We ran PET-OMat-S (machine-learned potential) on full-Heusler Co2CrSi (remark: without LO-TO splitting) and found that its highest-frequency Γ mode without LO–TO splitting is 303 1/cm.